vdW-DF-cx predicts that CoCuAl2 (space group P4/mmm) has a density of states N(E) averaged over approximately E_F ± 0.2 eV of 0.433 states/eV per atom, a Fermi-surface average of v_F of 5.020 10⁵ m/s, a spin polarization ratio near the Fermi energy of -0.31 % and a maximum local spin moment of 0.411 Bohr magnetons.